First-principles data

phonons alone in r2SCAN, at 300 K predicts that Lu2ReIr3 (#194) has a mean free path of electrons at 300 K in r2SCAN of 2.6 nm.